Simulation summary

trigonal Ge2SbAlSe5 [P3m1, No. 156], -1.6% isotropic strain within the (0001) plane by rev-vdW-DF2 => E_strain 4.268 meV per atom, direction-averaged in-plane stress σip (positive for tension) -1.831 GPa
orthorhombic RhCoAs [Pnma, No. 62], ε_[010] = +3.6%, uniaxial by r²SCAN (remark: doubtful: it includes the strain energy of another functional's geometry) => E_strain 13.91 meV per atom
rhombohedral ordered Sn0.5Ge0.25Si0.25 [R3m, No. 160], ε_[11-20] = -1.2%, uniaxial by PET-MAD-S 1.6 (machine-learned potential) => E_strain 0.806 meV per atom, uniaxial tensile stress (negative in compression) -0.719 GPa
tetragonal ordered Mg0.2Cd0.8Se [I-4m2, No. 119], ε_[110] = +2%, uniaxial by PET-OMAD-S (machine-learned potential) => E_strain 0.845 meV per atom, uniaxial tensile stress (negative in compression) 0.501 GPa